Simulation summary

## amorphous In-Ga-Zn oxide (In:Ga:Zn = 5:1:6), In atom (bonded to 5 O and 1 H; to 5 O without the defect; 2.00 Å from the defect) at an O vacancy with one H 2.1 Å away (charge -1; as H on metal; the missing O was bonded to 2 In and 2 Zn; the metals nearest to the vacant site are In at 1.4 Å, Zn at 2.2 Å, Zn at 2.6 Å, Zn at 2.7 Å and In at 2.7 Å)
r2SCAN results
remark: not checked against measurements; a learned potential made the glass; the structure isn't a minimum in HSE06; it may ionize in a larger cell; metals trap two of the electrons, and in HSE06 such forms are almost never as stable as charge +1; without the cell's charged background, about 0.2 eV higher per unit of positive charge; with the core hole its sign may differ
initial-state ΔBE(In 1s) vs. the In mean in the defect-free film: -0.25 eV
In 1s binding energy shift in the initial-state approximation, relative to the same atom without the defect: -0.22 eV

## Ni (Fm-3m, cubic), free-standing (111) nanofilm (thickness 1.4 nm), 7 atomic layers, 300 K, current along [10-1]
PBEsol results
remark: not checked against measurements
conductance per unit width in the ballistic limit (Fermi energy shifted by -0.2 eV): 28.8 G₀/nm
conductance per unit width in the ballistic limit (Fermi energy shifted by -0.1 eV): 29.0 G₀/nm
conductance per unit width in the ballistic limit (Fermi energy shifted by +0.1 eV): 30.4 G₀/nm
conductance per unit width in the ballistic limit (Fermi energy shifted by +0.2 eV): 28.2 G₀/nm

## gaseous Sb(NEtMe)2(OH), name: bis(ethylmethylamido)(hydroxo)antimony
binary-encounter-Bethe (BEB) theory on Hartree-Fock orbitals with an ωB97M-V threshold results
remark: not checked against measurements
electron energy at the peak of the ionisation cross section: 76 eV

## amorphous SiO2 with 4.1 OH per nm², band of the Si-O stretch of OH bonded to Si (mixed with the motion of the slab's own bonds; the 2nd highest in wavenumber of 3 such; 3 modes per cell) at the reacting site after the step O-H* + O-Ru(C5H5)* → (O)2Ru* + CpH (earlier: RuCp2 binds at O-H and loses Cp as CpH), 1.5 nm² cell
r2SCAN+rVV10 results
remark: one small patch, and a learned potential made the glass; the product may have lower forms
bond length averaged over the stretching bonds: 1.623 Å
Cartesian IFC between the bonded atoms in the bond direction: 27.7 eV/Å²
proportion of the band due to the named motion: 68 %

## Au/W(110) (single adatom, 3% biaxial tensile strain)
transition-state theory on r2SCAN+rVV10 results
remark: not checked against measurements
hopping rate per path in the easiest direction at 25 °C: 3.5e+07 s⁻¹
hopping rate per path in the easiest direction at 100 °C: 2.8e+08 s⁻¹
hopping rate per path in the easiest direction at 250 °C: 2.9e+09 s⁻¹
hopping rate per path in the easiest direction at 400 °C: 1.1e+10 s⁻¹

## O replacing N at the (10-12) twin boundary in TaN with the WC structure, substituting for N 1.6 Å from the boundary plane, one solute atom per 0.69 nm²
r2SCAN results
remark: not checked against measurements
segregation energy E_seg (zero: solute substituting in bulk TaN, negative: bound): -0.82 eV

## baddeleyite-type HfO2, defect pair of a Ti atom occupying a Hf lattice site and an interstitial H atom, net spin 1 μB at charge 0 and 0 μB at charge -1, in a metastable form at charge 0
r2SCAN results
remark: one charge is never the lowest (negative U)
configuration coordinate displacement ΔQ for the 0/-1 transition: 5.01 amu^½ Å
maximum ionic displacement between the 0 and -1 charge states: 1.05 Å

## third transition state in the aqueous cleavage of the Si-Si bond of Si(SiH3)(OH)2-SiH3 (a cluster model of silicon) by F⁻, 4 further explicit waters, etchant at 1 mol/L, associative path; at this point: H transfer
B3LYP-D4/C-PCM results
Si–Si distance to the leaving group: 4.120 Å
modulus of the imaginary frequency ω_i: 928 cm^-1

## atomic H adsorbed on Mo(110) precovered with 1.7 PhMe per nm², 1.75 nm² cell
optB88-vdW//rev-vdW-DF2 results
remark: the same calculation in rev-vdW-DF2 missed its lab check on clean surfaces; the search may have missed a lower arrangement of the layer; the clean surface's cell may differ in width
coverage-induced change in adsorption energy from the clean surface (positive if weaker): -0.01 eV

## rock-salt PbSe (Fm-3m), As on Pb's site, in the growth that favours it most, with chemical potentials relative to the elements of 0 eV for As and -1.1 eV for Pb
r2SCAN+rVV10 with HSE06 band edges results
remark: not checked against measurements
defect formation energy ΔH_D,q (q = +1, E_F = E_V): 0.35 eV
defect formation energy ΔH_D,q (q = -1, E_F = E_V): 2.10 eV
formation energy ΔE_f with the Fermi level at the center of the bandgap: 0.71 eV

## bare Ir(111), ordered monolayer of the phosphonic acid C2H7O3P (R-PO(OH)2 → RPO3H* + ½ H2, R = ethyl)
rev-vdW-DF2 results
remark: this kind of calculation missed its lab check
packing density with the lowest energy per molecule among 3.93, 4.49 and 5.24: 3.93 molecules/nm²

## tetragonal SrTiO3 (I4/mcm, tetragonal), Re atom occupying a Ti lattice site, net spin 1 μB at charge +2 and 2 μB at charge +1
HSE06 results
remark: the carrier changes its orbital on the way; depends on the cell's size; may include a distortion of the host itself; such barriers missed their lab check, and real ones can be far lower
Marcus activation energy for electron capture by the defect in charge state +2: 0.00 eV
Marcus barrier for valence-band hole capture by the +1 charge state: 0.53 eV